DFT results

| crystal | case | theory | remark | QCC C_Q for In-115 [MHz] |
|---|---|---|---|---|
| amorphous InGaZnO4 of low density (5.53 g/cm³) | In atom (bonded to 5 O at 2.06 to 2.26 Å), defect-free, quenched sample 1 | LAK on r2SCAN geometries | such values missed their lab check, which had only other elements; a learned potential made the glass | -150 |